First-principles data

When the gas-phase dissociation CF2BrCF2Br → CF2Br + CF2Br (parent molecule: 1,2-dibromotetrafluoroethane) is calculated with r2SCAN-D4//ωB97X-D3(BJ) (remark: not checked against measurements), the bond dissociation energy at 0 K is 3.37 eV.

When the dissociation of gaseous GeCl₂(OH)₂ into GeCl₂(OH) and OH is calculated with PBE0-D3(BJ)//ωB97X-D3(BJ) (remark: not checked against measurements), the bond dissociation energy at 0 K is 4.08 eV.

When the gas-phase dissociation InF(OH)2 → InF(OH) + OH is calculated with r2SCAN-D4//ωB97X-D3(BJ) (remark: not checked against measurements), the bond dissociation energy at 0 K is 3.30 eV.

We ran r2SCAN-D4//ωB97X-D3(BJ) on the gas-phase dissociation GeH3(OtBu) → GeH2(OtBu) + H (remark: not checked against measurements) and found that its bond dissociation energy at 0 K is 3.34 eV.

We ran ωB97M-V//ωB97X-D3(BJ) on the gas-phase dissociation TeO2Br → TeOBr + O (remark: not checked against measurements) and found that its bond dissociation energy at 0 K is 2.28 eV.

We ran ωB97M-V//ωB97X-D3(BJ) on the gas-phase dissociation InCpMe → InCp + CH3 (remark: not checked against measurements) and found that its bond dissociation energy at 0 K is 0.21 eV.

We ran r2SCAN-D4//ωB97X-D3(BJ) on the gas-phase dissociation Zr(MeCp)Me(OMe) → Zr(MeCp)(OMe) + CH3 (remark: not checked against measurements) and found that its bond dissociation energy at 0 K is 2.78 eV.

We ran ωB97M-V//ωB97X-D3(BJ) on the gas-phase dissociation B(iPr)Cl2 → BCl2 + iPr (remark: not checked against measurements) and found that its bond dissociation energy at 0 K is 4.29 eV.